Compound, Case, Method, Remark, Result
organosilicate glass (SiCOH) with one methyl group to three Si (modelled as Si30C10O55H30), "one NO molecule, at one cell's lowest site, centred 2.2 Å from the nearest atom of the undisturbed glass, closest contact O to H 2.57 Å, at rest", r2SCAN+rVV10, the glass is a bond-switching model; the search can miss sites where the gas takes an electron or reacts; a lower site may be missing, "ω_harm of the guest (highest mode, fixed host) 1970 cm^-1; 2nd highest harmonic eigenfrequency of the guest with the glass immobilised 150 cm^-1; 3rd largest harmonic wavenumber of the guest species with the host immobilized 130 cm^-1; 4th highest harmonic frequency from the guest-only partial Hessian 100 cm^-1; 5th highest harmonic frequency from the guest-only partial Hessian 100 cm^-1; 6th highest harmonic frequency from the guest-only partial Hessian 50 cm^-1"
amorphous Si2N2O, "one Ne atom, at one cell's lowest site, centred 2.74 Å from the nearest atom of the undisturbed glass, closest contact Ne to O 2.76 Å, at rest", r2SCAN+rVV10, a learned potential made the glass, "ω_harm of the guest (highest mode, fixed host) 120 cm^-1; 2nd highest harmonic eigenfrequency of the guest with the glass immobilised 110 cm^-1; 3rd largest harmonic wavenumber of the guest species with the host immobilized 80 cm^-1"
OSG (SiCOH) with a Si-CH2-Si to Si-O-Si ratio of 1:3 (Si32C16O48H32 cell), "one CO2 molecule, at one cell's lowest site, centred 2.7 Å from the nearest atom of the undisturbed glass, closest contact O to H 2.53 Å, at rest", r2SCAN+rVV10, the glass is a bond-switching model, 7th highest harmonic frequency from the guest-only partial Hessian 80 cm^-1; 8th highest harmonic frequency from the guest-only partial Hessian 50 cm^-1
densified amorphous SiO2, "one NH3 molecule, at one cell's bottleneck, in a ring of 8 Si and 8 O atoms, centred 1.74 Å from the nearest atom of the undisturbed glass, closest contact H to O 1.82 Å, at the transition state", r2SCAN+rVV10, "the glass is a bond-switching model; one of the path's saddles is unconfirmed, so the barrier may be too low; a lower path may be missing", 7th highest harmonic frequency from the guest-only partial Hessian 890 cm^-1; 8th highest harmonic frequency from the guest-only partial Hessian 770 cm^-1; 9th highest harmonic frequency from the guest-only partial Hessian 590 cm^-1; 10th highest harmonic frequency from the guest-only partial Hessian 400 cm^-1; 11th highest harmonic frequency from the guest-only partial Hessian 270 cm^-1
porous organosilicate glass (SiCOH) with a CH3:Si ratio of 2:3 (Si27C18O45H54 model), "one CO2 molecule, at one cell's lowest site, centred 2.64 Å from the nearest atom of the undisturbed glass, closest contact O to H 2.58 Å, at rest", r2SCAN+rVV10, the glass is a bond-switching model, 7th highest harmonic frequency from the guest-only partial Hessian 80 cm^-1; 8th highest harmonic frequency from the guest-only partial Hessian 50 cm^-1; 9th highest harmonic frequency from the guest-only partial Hessian 50 cm^-1
phosphosilicate glass with one P to eight Si (modelled as Si32P4O74), "one Kr atom, at one cell's lowest site, centred 3.02 Å from the nearest atom of the undisturbed glass, closest contact Kr to O 3.21 Å, at rest", r2SCAN+rVV10, the glass is a bond-switching model, "ω_harm of the guest (highest mode, fixed host) 80 cm^-1; 2nd highest harmonic eigenfrequency of the guest with the glass immobilised 60 cm^-1; 3rd largest harmonic wavenumber of the guest species with the host immobilized 40 cm^-1"
"hydrogenated silicon nitride glass (SiN:H, H atomic fraction 20%) represented by Si44N62H26", "one CO2 molecule, at one cell's lowest site, centred 1.85 Å from the nearest atom of the undisturbed glass, closest contact O to H 2.11 Å, at rest", r2SCAN+rVV10, "the glass is a bond-switching model; for the intact gas, which may also react with the glass", 7th highest harmonic frequency from the guest-only partial Hessian 170 cm^-1; 8th highest harmonic frequency from the guest-only partial Hessian 130 cm^-1; 9th highest harmonic frequency from the guest-only partial Hessian 120 cm^-1
a-SiCN:H with 21 at.% H (modeled as Si46N32C26H28), "one Cl2 molecule, at one cell's lowest site, centred 1.57 Å from the nearest atom of the undisturbed glass, closest contact Cl to N 2.03 Å, at rest", r2SCAN+rVV10, "the glass is a bond-switching model; for the intact gas, which may also react with the glass; the gas is partly an ion, which semilocal DFT favours", "ω_harm of the guest (highest mode, fixed host) 360 cm^-1; 2nd highest harmonic eigenfrequency of the guest with the glass immobilised 310 cm^-1; 3rd largest harmonic wavenumber of the guest species with the host immobilized 250 cm^-1; 4th highest harmonic frequency from the guest-only partial Hessian 210 cm^-1; 5th highest harmonic frequency from the guest-only partial Hessian 160 cm^-1; 6th highest harmonic frequency from the guest-only partial Hessian 100 cm^-1"